{"compound": "adsorbate-free Ir (111) facet", "system": "surface Ir atom (bonded to 9 Ir, and to P of the adsorbate; 0.2 Å above the adsorbate-free surface's top heavy atom) beside intact adsorbed PCl3, adsorption density 0.98 nm⁻²", "method": "r²SCAN ΔSCF on r²SCAN+rVV10 geometries", "remark": "its lab check passed, but had no case like this; at best metastable, as a reacted form is lower", "BE(Ir 4f7/2) relative to the Fermi edge with single-line experimental calibration [eV]": 60.86, "binding energy offset of the iridium 4f7/2 photoemission peak from the substrate's own peak [eV]": 0.05, "initial-state contribution to the substrate-referenced iridium 4f7/2 binding-energy shift [eV]": -0.23, "final-state component of the Ir 4f7/2 CLS (referenced to the substrate line) [eV]": 0.28}
{"compound": "Ru at an Ti site in a-Ti42Si8N50", "system": "average over sites", "method": "r2SCAN", "remark": "not checked against measurements; a learned potential made the glass; some hops don't start from their lowest state; the electronic state varies in some hops; other atoms move most in some hops; some hops differ from the host atom's; sites were chosen for an easy hop of the host's atom", "difference in vacancy-mediated diffusion activation energy from Ti self-diffusion, taken as barrier difference less vacancy binding energy [eV]": 0.20}
{"compound": "aqueous-phase Br2 oxidation of the Ge-H bond in the GeH(GeH3)2-H cluster model of Ge", "system": "concerted oxidation with 3 additional explicit waters, etchant concentration 1 mol L⁻¹", "method": "ωB97M-V/SMD//B3LYP-D4", "remark": "this method missed its lab check", "product complex (PC) electronic energy relative to infinitely separated reactants [kJ/mol]": -277.9}
{"compound": "amorphous gallium zinc oxide with an atomic Ga:Zn ratio of 5:1", "system": "Ga atom (bonded to 4 O; 3.66 Å from the defect) at an O vacancy (charge 0; the missing O was bonded to 3 Ga; nearest metals Ga at 1.5 Å, Ga at 1.6 Å, Ga at 2.8 Å, Ga at 3.1 Å and Ga at 3.7 Å)", "method": "r2SCAN", "remark": "not checked against measurements; a learned potential made the glass; with the core hole its sign may differ", "initial-state ΔBE(Ga 1s) vs. the Ga mean in the defect-free film [eV]": -0.21, "initial-state ΔBE(Ga 1s) vs. the same atom without the defect [eV]": -0.03}